## scission of surface-bound Al(CH3)Cl into surface-bound AlCl and CH3 on the Al/Ru termination of RuAl(110)
rev-vdW-DF2 results
Al–C distance in the transition state, breaking bond: 2.29 Å
modulus of the imaginary harmonic frequency of the transition structure on a rigid slab: 67 cm^-1
Q_ads^TS (Bader, net): 0.62 e
zero-point energy contribution to the forward activation barrier: -0.01 eV

## reaction Al(CH3CH(CH2)CH3)I* → AlI* + CH3CH(CH2)CH3* on Al/Cu-terminated θ-CuAl2(101)
rev-vdW-DF2 results
Al–C distance in the transition state, breaking bond: 2.60 Å
modulus of the imaginary harmonic frequency of the transition structure on a rigid slab: 101 cm^-1
Q_ads^TS (Bader, net): -0.13 e
zero-point energy contribution to the forward activation barrier: -0.03 eV